SnMgBr₆ in P312 by DFT-HSE06 -> theoretical electronic band gap 1.70 eV
ordered Cd₀.₅Mg₀.₅Se in Pmmn, lattice fixed to that of PbMgSe₂ by LDA (VWN) -> theoretical electronic band gap 0.00 eV
hafnium ditelluride in P3̄m1 by DFT-r2SCAN -> theoretical electronic band gap 0.00 eV
ordered CsBa₀.₅Sr₀.₅TeF in P4mm, pressurized to 1.5 GPa by evGW0@PBEsol -> theoretical electronic band gap 2.53 eV
tin diselenide in R3̄m by HSE06+D3 -> theoretical electronic band gap 1.15 eV [measured: SnSe2 (P-3m1): band gap 1.02 eV]
PtSnZrTe₆ in Cm by DFT (LDA) (remark: doubtful: the gap is so narrow that the bands may be crossed or inverted) -> theoretical electronic band gap 0.10 eV
AlIn₂P₂As in Cm by N12-SX -> theoretical electronic band gap 1.88 eV
SnPb2TeO4Br2 in Amm2, +1.2% biaxial strain in the (100) plane by DFT-r2SCAN -> theoretical electronic band gap 1.77 eV